transition-state theory on optB88-vdW//r²SCAN+rVV10 run on a-Si3N4 surface bearing 4.3 NH2 groups and 4.3 NH groups per nm², pivalic acid adsorbed, 1.16 nm² supercell (remark: not checked against measurements; one patch of a glass that a learned potential made; the slab has a lower form) finished: molecular desorption activation energy from the local Arrhenius slope at 250 °C = 1.07 eV, log10 of the first-order rate constant for molecular desorption in s⁻¹ at 150 °C = 5.1, log10 of the first-order rate constant for molecular desorption in s⁻¹ at 250 °C = 7.5, log10 of the first-order rate constant for molecular desorption in s⁻¹ at 350 °C = 9.2, log10 of the first-order rate constant for molecular desorption in s⁻¹ at 450 °C = 10.4
transition-state theory on rev-vdW-DF2//r²SCAN+rVV10 run on clean W(110) surface, Mo(CO)6 adsorbed on a full inhibitor layer of pyrrole (bound by pyrrole → C4H4N* + ½ H2; 4.7 per nm²), 1.48 nm² supercell (remark: not checked against measurements; with estimated vibrations) finished: molecular desorption activation energy from the local Arrhenius slope at 250 °C = 0.44 eV, log10 of the first-order rate constant for molecular desorption in s⁻¹ at 150 °C = 11.2, log10 of the first-order rate constant for molecular desorption in s⁻¹ at 250 °C = 12.2, log10 of the first-order rate constant for molecular desorption in s⁻¹ at 350 °C = 12.9